Calculated properties

N_Si + H near the SiO₂/Si(001) interface (model 3), z = 0.8 Å into amorphous SiO₂, with z = 0 at interface 1 | hybrid DFT (HSE06) (remark: one site in one model; includes a wider rearrangement of the stack; its rebonding leaves an atom further out short of a bond; not checked against measurements) | defect binding energy (positive if binding is favorable) relative to H_i placed 8.3 Å inside the Si, with the Fermi energy at the VBM of Si: 1.40 eV | BE vs. interstitial H at depth 8.3 Å in Si (EF at Si midgap, positive = bound): 2.36 eV | BE vs. interstitial H at depth 8.3 Å in Si (EF at Si CB edge, positive = bound): 1.96 eV